First-principles data

Dy6TeO12 (P21/c) by r²SCAN => bulk modulus 156 GPa
Ni3InGa2 (P4/mmm, no. 123) by PBEsol => bulk modulus 157 GPa
Ag (Cmcm, no. 63) by r²SCAN => bulk modulus 102 GPa; vs experiment: Ag (phase not stated): bulk modulus = 103.6 GPa (293 K, cubic, from single-crystal elastic constants)
TiW2C3 (P63/mmc, no. 194) by r²SCAN => bulk modulus 356 GPa